Computed values

TiW (Cmmm), (010)-oriented surface, 9.0 Å thick film / EAM (force field) / E_surf 1.9 J m⁻²
GePbSi2C3Sn (Cm) / DFT-PBEsol / D_calc 6.472 g/cm³ / mean nearest-neighbour (NN) spacing 2.061 Å / cell parameter a 6.867 Å / unit cell dimension b 7.222 Å / lattice parameter c 6.101 Å / β (conventional cell) 123.7 degrees
HfSi5N8 (Pm) / DFT-PBEsol / calculated largest energy gap near the Fermi level 2.783 eV / calculated ε(lowest unoccupied) − ε(highest occupied) 2.783 eV
zincblende TlBi / r2SCAN+SOC / near-Fermi-level density of states (DOS, window half-width ≈ 0.2 eV) 0.169 states/eV per atom / average Fermi velocity 6.877 10⁵ m/s
HfTe₂ (P3̄m1), Bi_Hf, on 1 of 9 sublattice sites / vdW-DF2 / near-Fermi-level density of states (DOS, window half-width ≈ 0.4 eV) 0.257 states/eV per atom
MgHf₂O₅ (Cmcm) / DFT-PBE / cell parameter a 3.970 Å / unit cell dimension b 10.35 Å / lattice parameter c 10.47 Å / D_calc 7.125 g/cm³ / mean nearest-neighbour (NN) spacing 2.023 Å / smallest interatomic separation 1.979 Å
BiScO₃ (R3c) / DFT-PBE / cell parameter a 5.780 Å / lattice parameter c 14.62 Å
SnMoS₂Se₂ (Cm), two-dimensional structure, 2 monolayers / PBE+D3(BJ) / mean nearest-neighbour (NN) spacing 2.494 Å / out-of-plane distance between the outermost atoms 9.174 Å / mean layer spacing 5.795 Å